Calculated properties

| Formula | Space group | Case | Theory | Remark | Result |
|---|---|---|---|---|---|
| Σ3 (112)[1-10] symmetric tilt grain boundary in fcc Ir | - | - | r²SCAN | - | nearest-neighbour Ir–Ir spacing (minimum) 2.62 angstrom |
| bare a-Al$_2$O$_3$ | - | surface O atom (bonded to H and 2 Al; donating an H bond to O; 0.2 Å below the adsorbate-free surface's top heavy atom) beside reacted H2O (split into OH (on Al) and H (on O)), surface coverage 0.90 nm⁻² | r²SCAN ΔSCF on r²SCAN+rVV10 geometries | one small patch, and a learned potential made the glass; other products may be lower | O 1s BE (vs. E$_{vac}$ of the adsorbate-free surface, one-point calibration to experiment) 537.78 eV; O 1s CLS relative to the substrate component 0.91 eV; O 1s initial-state shift vs. the substrate line 0.28 eV; final-state contribution to the O 1s core-level shift relative to the substrate peak 0.63 eV |
| copper dialuminide (CuAl$_2$) | I4/mcm | Ta replacing Cu | r²SCAN | not checked against measurements | dissolution energy of Ta with elemental bulk Ta and Cu as reference states 2.17 eV |
| pristine RuAl (110) facet | - | O atom (bonded to C, and to Al and Ru of the surface) of intact adsorbed acetic acid, surface coverage 1.00 nm⁻² | r²SCAN on r²SCAN+rVV10 geometries | - | O Bader charge (ground state) -1.29 e; Bader charge of O with the core hole (hole charge included) -0.82 e; change in adsorbate Bader electron population from the ground state to the core-hole state (overestimates electron transfer) 0.61 |
| R3m InGaZnO$_4$ with 25% of the In atoms replaced by Lu (3.1×10²¹ cm⁻³) | - | crystal with Ga and Zn in separate layers, periodic array of neutral dopants, at the undoped r2SCAN lattice, site symmetry 3m | r²SCAN | not checked against measurements | mean bond distance between the lutetium atom and its first neighbours 2.208 angstrom; shortest Lu nearest-neighbor distance 2.197 angstrom; longest bond length around Lu 2.219 angstrom; deviation of the lutetium position from the ideal site 0.08 angstrom; mean undoped-host bond length at the substitution site 2.188 angstrom |
| slab model of the monoclinic HfO$_2$ (100) surface (P21/c, free-standing, 7 cation layers) | - | zero adsorbate coverage | one-shot HSE06 on r²SCAN+rVV10 orbitals and geometries | not checked against measurements; the k-mesh can miss a band edge | χ (from bulk CBM, face with higher E$_{vac}$) 2.91 eV; χ (bulk CBM, lower-E$_{vac}$ side) 2.67 eV |
| the reaction WCl2* → WCl* + Cl* on W(110) | - | - | optB88-vdW//rev-vdW-DF2 | the same calculation in rev-vdW-DF2 missed its lab check | barrier height from the adsorbed reactant to the transition state 0.75 eV |
| adsorbed Zn(C$_2$H$_5$) on Cu(111) | - | - | rev-vdW-DF2 | - | net charge of the adsorbed species by Bader analysis 0.21 e; adsorbate-induced work function change, one adsorbate per 0.9 nm² -0.24 eV; wavenumber of the stiffest harmonic adsorbate mode 3003 cm^-1 |
| amorphous ternary oxide containing indium and zinc in a mole ratio of 1 to 2 | - | Zn atom (bonded to 4 O at 1.91 to 2.16 Å), defect-free, melt-quenched sample 1 | LAK on r²SCAN geometries | such values missed their lab check; a learned potential made the glass | nuclear quadrupole coupling constant C_Q of ⁶⁷Zn -17.5 MHz |
| dissociation C$_6$H$_{15}$NO$_3$ ⇌ C$_6$H$_{14}$NO$_3$⁻ + H⁺ in water | - | ligand, in any protonation state: triethanolamine | LC-ωPBE-D3(BJ)/SMD//B3LYP-D4 with no outer waters and a literature proton hydration energy | the same calculation in ωB97M-V/SMD missed its lab check; the method's mean absolute error on like measurements is 3.8 log units | acid dissociation exponent at 25 °C 21.4 |
| amorphous Si2N2O | - | reaction Si-N + HF → Si-F + H-N of one molecule with one Si-N bond, at one 1.75 Å bond picked as typical, with the attacked Si bonded to 4 N, and the leaving N to 3 Si at angles of 109° and 121° to the bond, with the molecule beside it, before it reacts | r²SCAN+rVV10 | a learned potential made the glass | QTAIM charge of the attacked Si center 3.07 e; leaving N Bader charge -2.27 e; Bader charge on the F atom of the molecule -0.81 e; atoms-in-molecules (AIM) net charge of the transferred hydrogen 0.76 e |
| gas-phase reaction AlH2(nPr) → AlH + C3H8 | - | - | transition-state theory on CCSD(T)//PBE0-D3(BJ) | not checked against measurements | log10[k∞(200 °C)/s⁻¹] -15.0; log10[k∞(300 °C)/s⁻¹] -10.2; log10[k∞(400 °C)/s⁻¹] -6.8 |